formula; space group; functional; remark; electron band mass [m_0]
rhombohedral CsBaF3; R3c; TASK; -; 0.52
monoclinic MgTiO3 (magnesium titanate); C2/m; DFT-r2SCAN; doubtful; 1.58
tetragonal BiSeO; I4/mmm; EV93; doubtful; 0.30
Ga4NAs2Sb; I-4; TASK; -; 0.05